Computed values

HSE06 hybrid DFT gives Ga₂InIr₃Hf₃Mg₃ (No. 44) an enthalpy of formation of -0.63 eV per atom. DFT (PBEsol) predicts that ordered Cd₀.₈Mg₀.₂Te (No. 119) has an enthalpy of formation of -0.47 eV per atom. DFT (PBEsol) gives ZnMnSe₂ (No. 166) (remark: not the ground state) an enthalpy of formation of -0.32 eV per atom. r2SCAN meta-GGA predicts that Cd2Y (Fd-3m) has an enthalpy of formation of -0.34 eV per atom. RPA@r²SCAN gives LiAuTe (F-43m) (remark: doubtful: it includes the strain energy of another functional's geometry) an enthalpy of formation of -0.58 eV per atom. DFT (PBEsol) predicts that VZr₂B₄ (No. 71) has an enthalpy of formation of -0.73 eV per atom. PET-OMat-S (machine-learned potential) gives lithium monoboride (No. 194) an enthalpy of formation of -0.17 eV per atom. rSCAN gives Ta₃HfC₄ (No. 221) an enthalpy of formation of -0.87 eV per atom. DFT-LDA predicts that ZrScTe (No. 129) (remark: doubtful: it includes the strain energy of another functional's geometry) has an enthalpy of formation of -0.83 eV per atom. r²SCAN+rVV10 predicts that SnHfS₃Te (No. 156) has an enthalpy of formation of -1.05 eV per atom. rMS-RPBEl gives WC-type NbN (P-6m2) an enthalpy of formation of -1.03 eV per atom. Measurements on NbN (phase not stated) find a formation enthalpy of -236.4 kJ/mol (298.15 K). TPSS gives GaSc₂Mg (No. 225) an enthalpy of formation of -0.37 eV per atom. PET-MAD-S 1.6 (machine-learned potential) gives ZnCu₂I₄ (No. 121) an enthalpy of formation of -0.55 eV per atom. SevenNet-l3i5 (machine-learned potential) predicts that Ga₂Ag₂Ba (No. 139) (remark: doubtful: it relaxed to a cell whose proportions differ from the given one's by over 8%) has an enthalpy of formation of -0.34 eV per atom. DFT (PBEsol) predicts that Pb₂Ge₃ (No. 160) has an enthalpy of formation of 0.25 eV per atom. MACE-MPA-0 (machine-learned potential) gives UAg₃O₄ (No. 139) an enthalpy of formation of -1.50 eV per atom.